{"formula": "hexagonal B₂Ta", "case": "Hf at the Ta position (Hf_Ta), sublattice concentration 1/8", "xc": "LDA", "N(E) within ~0.4 eV of E_F [states/eV per atom]": 0.305}
{"formula": "CrSe₄SnZn", "sg": "No. 74", "xc": "r²SCAN", "N(E) within ~0.4 eV of E_F [states/eV per atom]": 0.334, "spin polarisation of the electronic states near the Fermi level [%]": 29.80, "largest single-site spin moment (m_max) [Bohr magnetons]": 3.186}
{"formula": "NiPt₃", "sg": "No. 187", "case": "neutral Pt monovacancy (V_Pt) (next to 3 Ni and 9 Pt), 36 atoms per supercell", "xc": "r²SCAN", "remark": "doubtful: the cells may be in different spin or electronic states, so their differences needn't come from the stated change", "N(E) within ~0.4 eV of E_F [states/eV per atom]": 0.979, "spin polarisation of the electronic states near the Fermi level [%]": -25.38, "total magnetic moment per cell [Bohr magnetons]": 16, "largest single-site spin moment (m_max) [Bohr magnetons]": 1.203}
{"formula": "Au₁₄MgMn", "sg": "No. 123", "case": "neutral interstitial O (Oᵢ), 32-atom simulation cell, with respect to the elemental phases", "xc": "r2SCAN+rVV10", "remark": "doubtful: it includes the strain energy of another functional's geometry", "defect formation enthalpy ΔH_f [eV]": 0.91}
{"formula": "InRuScZr", "sg": "No. 99", "case": "(110) slab, 9.1 Å thin film", "xc": "r²SCAN", "average nearest-neighbor distance [Å]": 2.786, "slab thickness d between the centres of the outermost atoms [Å]": 7.184, "shortest interatomic contact [Å]": 2.620}
{"formula": "AlAs₆In₇P₂", "sg": "No. 25", "case": "N at the P position (N_P) (next to 4 In), sublattice concentration 1/4", "xc": "HSE", "theoretical widest band gap in the vicinity of the Fermi level [eV]": 0.365, "theoretical energy separation between the highest filled and lowest empty states [eV]": 0.365}
{"formula": "S₃Y₂", "sg": "No. 62", "case": "As at the S position (As_S) (5-fold site), 8.33% As-doped", "xc": "r²SCAN", "total magnetic moment per cell [Bohr magnetons]": 1, "largest single-site spin moment (m_max) [Bohr magnetons]": 0.473}
{"formula": "O₈Si₃Sn", "sg": "No. 143", "xc": "HSE", "volume [Å³/atom]": 17.7}